Simulation summary

Task: estimate the DFT (r2SCAN) result for Pd segregant at the Σ11 (113)[1-10] STGB in fcc Rh (one solute atom per 0.84 nm²) (remark: not checked against measurements).
Answer: free-surface segregation energy from a substitutional site in bulk Rh (negative if bound) (solute at its most stable site on either fracture surface) -0.65 eV

Task: estimate the DFT (r2SCAN) result for Zn at the Rh(111)‖3C-SiC(111) coincidence interface, SiC being Si-terminated (one solute atom per 0.75 nm², matched at 4:3 surface cells, rotated by 30°, SiC strained by 0.7% and 0.7%) (remark: not checked against measurements; an idealized interface, with no sites tried inside the SiC; the conductor would break within itself first; includes a transfer of charge that parted faces wouldn't have).
Answer: free-surface segregation energy from a substitutional site in bulk Rh (negative if bound) (solute on the SiC fracture surface) -0.03 eV

Q: What does DFT (r2SCAN) give for Nb at the coincidence interface of Rh(111) with β-Si3N4(0001) (one solute atom per 1.56 nm², matched at 25:3 surface cells, rotated by 30°, Si3N4 strained by 2% and 2%) (remark: not checked against measurements; an idealized interface, with no sites tried inside the Si3N4; the host has moments that may be an artifact; the fracture surfaces are metastable; includes a transfer of charge that parted faces wouldn't have)?
A: The free-surface segregation energy from a substitutional site in bulk Rh (negative if bound) (solute on the Si3N4 fracture surface) is 1.94 eV.